DFT results

According to r2SCAN, Ba1 Ca1 O6 Sr1 Ta1 (Cm, #8) has an average distance from Ba to its 12 nearest neighbors of 3.003 Å and an average distance from Sr to its 12 nearest neighbors of 2.993 Å.
According to r2SCAN, BaSr3Ag4As2Sb2 (Cm) has an average distance from Ba to its 12 nearest neighbors of 3.523 Å and an average distance from Sr to its 12 nearest neighbors of 3.457 Å.